ordered NiSi0.25Ge0.75 (Pm, monoclinic) by DFT (PBE) -> mean distance from Ge to its 6 nearest neighbours 2.436 Å, mean distance from Si to its 6 nearest neighbours 2.377 Å
Sn2GeSiO8 (P2/m) by DFT (PBE) -> mean distance from Ge to its 6 nearest neighbours 1.934 Å, mean distance from Sn to its 6 nearest neighbours 2.064 Å
HfGeSn2O8 (Immm, orthorhombic) by DFT (PBE) -> mean distance from Ge to its 6 nearest neighbours 1.962 Å
Hf2GeN2O3 (Cmc21, orthorhombic) by DFT (PBEsol) -> mean distance from Ge to its 6 nearest neighbours 2.079 Å
PtPdNi2Si2Ge2 (Pm, monoclinic) by DFT (PBEsol) -> mean distance from Ge to its 6 nearest neighbours 2.462 Å, mean distance from Si to its 6 nearest neighbours 2.453 Å
ordered HfSn0.5Si0.25Ge0.25O4 (Pmmm, orthorhombic) by DFT (PBE) -> mean distance from Ge to its 6 nearest neighbours 1.947 Å
ordered Sn0.25Ge0.5Si0.25O2 (Pm, monoclinic) by DFT (PBE) -> mean distance from Ge to its 6 nearest neighbours 1.923 Å, mean distance from Sn to its 6 nearest neighbours 2.050 Å
ZnGeO3 (C2/m) by DFT (PBEsol) -> mean distance from Ge to its 6 nearest neighbours 1.918 Å
ordered Si0.75Ge0.25O2 (P2, monoclinic) by DFT (r2SCAN) -> mean distance from Ge to its 6 nearest neighbours 1.876 Å, mean distance from Si to its 6 nearest neighbours 1.791 Å
SnGe3O8 (P2) by DFT (PBEsol) -> mean distance from Ge to its 6 nearest neighbours 1.915 Å
SnGeSb2Se2Te3 (Cm, monoclinic) by DFT (PBEsol) -> mean distance from Ge to its 6 nearest neighbours 2.909 Å, mean distance from Sn to its 6 nearest neighbours 3.042 Å
ordered Sn0.25Ge0.25Si0.5O2 (Pm, monoclinic) by DFT (PBEsol) -> mean distance from Ge to its 6 nearest neighbours 1.897 Å, mean distance from Sn to its 6 nearest neighbours 2.021 Å
HfGeO4 (P2/c) by DFT (PBE) -> mean distance from Ge to its 6 nearest neighbours 1.947 Å
PtPdNi2SiGe3 (Pm, monoclinic) by DFT (PBEsol) -> mean distance from Ge to its 6 nearest neighbours 2.480 Å, mean distance from Si to its 6 nearest neighbours 2.453 Å
ZrGe2Si3N8 (C2/m) by DFT (PBE) -> mean distance from Ge to its 6 nearest neighbours 2.039 Å, mean distance from Zr to its 6 nearest neighbours 2.124 Å
Bi2SnGeO7 (Imma) by DFT (PBE) -> mean distance from Ge to its 6 nearest neighbours 1.962 Å
SnHfGeSiO8 (P2, monoclinic) by DFT (PBE) -> mean distance from Ge to its 6 nearest neighbours 1.963 Å, mean distance from Hf to its 6 nearest neighbours 2.081 Å